{"compound": "Hf3MoZr2C2N4", "space_group": "Amm2", "method": "r2SCAN meta-GGA", "remark": "doubtful: the cell and its end members may not have kept one structure", "energy of mixing ΔE_mix (reference states: Hf₂ZrCN₂ and Mo₂ZrCN₂, both in space group I4/mmm) [meV/atom]": -20.83}